Relaxed structures from a DFT study of BAs (F-43m); in hydrostatic tension

They can include metastable forms, forms that only their symmetry keeps from distorting, and reference structures, such as a clean host or a free molecule. Many lattices were held, and may come from another functional.

The crystal (BAs), relaxed in r2SCAN with its hydrostatic tensile strain held at 0.8%:
{"group": "F-43m", "cell": {"a": 4.824}, "sites": [["As", "4d", 0.25, 0.25, 0.75], ["B", "4a", 0, 0, 0]]}

The crystal (BAs), relaxed in r2SCAN with its hydrostatic tensile strain held at 2%:
{"group": "F-43m", "cell": {"a": 4.882}, "sites": [["As", "4d", 0.25, 0.25, 0.75], ["B", "4a", 0, 0, 0]]}

The crystal (BAs), relaxed in r2SCAN with its hydrostatic tensile strain held at 4%:
{"group": "F-43m", "cell": {"a": 4.977}, "sites": [["As", "4d", 0.25, 0.25, 0.75], ["B", "4a", 0, 0, 0]]}

The crystal (BAs), relaxed in r2SCAN with its hydrostatic tensile strain held at 6%:
{"group": "F-43m", "cell": {"a": 5.073}, "sites": [["As", "4d", 0.25, 0.25, 0.75], ["B", "4a", 0, 0, 0]]}

The crystal (BAs), relaxed in r2SCAN with its hydrostatic tensile strain held at 8%:
{"group": "F-43m", "cell": {"a": 5.169}, "sites": [["As", "4d", 0.25, 0.25, 0.75], ["B", "4a", 0, 0, 0]]}

The crystal (BAs), relaxed in r2SCAN with its hydrostatic tensile strain held at 10%:
{"group": "F-43m", "cell": {"a": 5.265}, "sites": [["As", "4d", 0.25, 0.25, 0.75], ["B", "4a", 0, 0, 0]]}

The crystal (BAs), relaxed in r2SCAN with its hydrostatic tensile strain held at 12%:
{"group": "F-43m", "cell": {"a": 5.36}, "sites": [["As", "4d", 0.25, 0.25, 0.75], ["B", "4a", 0, 0, 0]]}

The crystal (BAs), relaxed in r2SCAN with its hydrostatic tensile strain held at 14%:
{"group": "F-43m", "cell": {"a": 5.456}, "sites": [["As", "4d", 0.25, 0.25, 0.75], ["B", "4a", 0, 0, 0]]}

The crystal (BAs), relaxed in r2SCAN with its hydrostatic tensile strain held at 16%:
{"group": "F-43m", "cell": {"a": 5.552}, "sites": [["As", "4d", 0.25, 0.25, 0.75], ["B", "4a", 0, 0, 0]]}

The crystal (BAs), relaxed in r2SCAN with its hydrostatic tensile strain held at 18%:
{"group": "F-43m", "cell": {"a": 5.647}, "sites": [["As", "4d", 0.25, 0.25, 0.75], ["B", "4a", 0, 0, 0]]}

The crystal (BAs), relaxed in r2SCAN with its hydrostatic tensile strain held at 20%:
{"group": "F-43m", "cell": {"a": 5.743}, "sites": [["As", "4d", 0.25, 0.25, 0.75], ["B", "4a", 0, 0, 0]]}

The crystal (BAs), relaxed in PBEsol with its hydrostatic tensile strain held at 0.8%:
{"group": "F-43m", "cell": {"a": 4.805}, "sites": [["As", "4d", 0.25, 0.25, 0.75], ["B", "4a", 0, 0, 0]]}

The crystal (BAs), relaxed in PBEsol with its hydrostatic tensile strain held at 2%:
{"group": "F-43m", "cell": {"a": 4.862}, "sites": [["As", "4d", 0.25, 0.25, 0.75], ["B", "4a", 0, 0, 0]]}

The crystal (BAs), relaxed in PBEsol with its hydrostatic tensile strain held at 4%:
{"group": "F-43m", "cell": {"a": 4.957}, "sites": [["As", "4d", 0.25, 0.25, 0.75], ["B", "4a", 0, 0, 0]]}

The crystal (BAs), relaxed in PBEsol with its hydrostatic tensile strain held at 6%:
{"group": "F-43m", "cell": {"a": 5.053}, "sites": [["As", "4d", 0.25, 0.25, 0.75], ["B", "4a", 0, 0, 0]]}

The crystal (BAs), relaxed in PBEsol with its hydrostatic tensile strain held at 8%:
{"group": "F-43m", "cell": {"a": 5.148}, "sites": [["As", "4d", 0.25, 0.25, 0.75], ["B", "4a", 0, 0, 0]]}

The crystal (BAs), relaxed in PBEsol with its hydrostatic tensile strain held at 10%:
{"group": "F-43m", "cell": {"a": 5.243}, "sites": [["As", "4d", 0.25, 0.25, 0.75], ["B", "4a", 0, 0, 0]]}

The crystal (BAs), relaxed in PBEsol with its hydrostatic tensile strain held at 12%:
{"group": "F-43m", "cell": {"a": 5.339}, "sites": [["As", "4d", 0.25, 0.25, 0.75], ["B", "4a", 0, 0, 0]]}

The crystal (BAs), relaxed in PBEsol with its hydrostatic tensile strain held at 14%:
{"group": "F-43m", "cell": {"a": 5.434}, "sites": [["As", "4d", 0.25, 0.25, 0.75], ["B", "4a", 0, 0, 0]]}

The crystal (BAs), relaxed in PBEsol with its hydrostatic tensile strain held at 16%:
{"group": "F-43m", "cell": {"a": 5.529}, "sites": [["As", "4d", 0.25, 0.25, 0.75], ["B", "4a", 0, 0, 0]]}

The crystal (BAs), relaxed in PBEsol with its hydrostatic tensile strain held at 18%:
{"group": "F-43m", "cell": {"a": 5.625}, "sites": [["As", "4d", 0.25, 0.25, 0.75], ["B", "4a", 0, 0, 0]]}

The crystal (BAs), relaxed in PBEsol with its hydrostatic tensile strain held at 20%:
{"group": "F-43m", "cell": {"a": 5.72}, "sites": [["As", "4d", 0.25, 0.25, 0.75], ["B", "4a", 0, 0, 0]]}

The crystal (BAs), relaxed in RPBE with its hydrostatic tensile strain held at 0.8%:
{"group": "F-43m", "cell": {"a": 4.878}, "sites": [["As", "4d", 0.25, 0.25, 0.75], ["B", "4a", 0, 0, 0]]}

The crystal (BAs), relaxed in RPBE with its hydrostatic tensile strain held at 2%:
{"group": "F-43m", "cell": {"a": 4.936}, "sites": [["As", "4d", 0.25, 0.25, 0.75], ["B", "4a", 0, 0, 0]]}

The crystal (BAs), relaxed in RPBE with its hydrostatic tensile strain held at 4%:
{"group": "F-43m", "cell": {"a": 5.033}, "sites": [["As", "4d", 0.25, 0.25, 0.75], ["B", "4a", 0, 0, 0]]}

The crystal (BAs), relaxed in RPBE with its hydrostatic tensile strain held at 6%:
{"group": "F-43m", "cell": {"a": 5.13}, "sites": [["As", "4d", 0.25, 0.25, 0.75], ["B", "4a", 0, 0, 0]]}

The crystal (BAs), relaxed in RPBE with its hydrostatic tensile strain held at 8%:
{"group": "F-43m", "cell": {"a": 5.226}, "sites": [["As", "4d", 0.25, 0.25, 0.75], ["B", "4a", 0, 0, 0]]}

The crystal (BAs), relaxed in RPBE with its hydrostatic tensile strain held at 10%:
{"group": "F-43m", "cell": {"a": 5.323}, "sites": [["As", "4d", 0.25, 0.25, 0.75], ["B", "4a", 0, 0, 0]]}

The crystal (BAs), relaxed in RPBE with its hydrostatic tensile strain held at 12%:
{"group": "F-43m", "cell": {"a": 5.42}, "sites": [["As", "4d", 0.25, 0.25, 0.75], ["B", "4a", 0, 0, 0]]}

The crystal (BAs), relaxed in RPBE with its hydrostatic tensile strain held at 14%:
{"group": "F-43m", "cell": {"a": 5.517}, "sites": [["As", "4d", 0.25, 0.25, 0.75], ["B", "4a", 0, 0, 0]]}

The crystal (BAs), relaxed in RPBE with its hydrostatic tensile strain held at 16%:
{"group": "F-43m", "cell": {"a": 5.614}, "sites": [["As", "4d", 0.25, 0.25, 0.75], ["B", "4a", 0, 0, 0]]}

The crystal (BAs), relaxed in RPBE with its hydrostatic tensile strain held at 18%:
{"group": "F-43m", "cell": {"a": 5.71}, "sites": [["As", "4d", 0.25, 0.25, 0.75], ["B", "4a", 0, 0, 0]]}

The crystal (BAs), relaxed in RPBE with its hydrostatic tensile strain held at 20%:
{"group": "F-43m", "cell": {"a": 5.807}, "sites": [["As", "4d", 0.25, 0.25, 0.75], ["B", "4a", 0, 0, 0]]}
